First-principles data

DFT-PBEsol run on ZnSnAsSb [Cc], (010) surface, 8.6 Å film finished: surface energy = 0.56 J/m²
MACE-MPA-0 (machine-learned potential) run on AuCa4N2Sn (110) [Amm2], 5.7 Å thick finished: surface energy = 0.79 J/m²
SevenNet-0 (machine-learned potential) run on calcium hafnate (CaHfO3) [R-3], (11-20) surface, 11.0 Å thick finished: surface energy = 1.13 J/m²
DFT-PBEsol run on iron monoaluminide (FeAl) [Imma], (001) surface, 12.2 Å thick finished: surface energy = 1.91 J/m²
DFT-PBEsol run on Au2Ag [I4/mmm], (001) surface, 12.3 Å film finished: surface energy = 1.07 J/m²
vdW-DF2 run on CoTeY3 (110) [P21/m], 13.8 Å thick (remark: doubtful: it includes the strain energy of another functional's geometry) finished: surface energy = 0.93 J/m²
PET-OMAD-S (machine-learned potential) run on ordered PbSe0.5Te0.5 (11-20) [R3m], 6.5 Å thick finished: surface energy = 0.34 J/m²
DFT-PBEsol run on AlIn2N4Sc (11-20) [R3m], 4.7 Å thick finished: surface energy = 2.24 J/m²
PBEsol+D3(BJ) run on CaC4O4 [I41/amd], (110) surface, 4.9 Å film (remark: doubtful: it includes the strain energy of another functional's geometry) finished: surface energy = 0.56 J/m²
rev-vdW-DF2 run on NbPt2ScSn2 (100) [Pmn21], 6.6 Å thick (remark: doubtful: it includes the strain energy of another functional's geometry) finished: surface energy = 1.80 J/m²
vdW-DF3-opt1 run on aluminum arsenate (AlAsO4) [Cmmm], (100) surface, 9.0 Å thick finished: surface energy = 2.34 J/m²
DFT-r2SCAN run on AuRh2Y2 (100) [P4/mbm], 3.6 Å thick finished: surface energy = 1.39 J/m²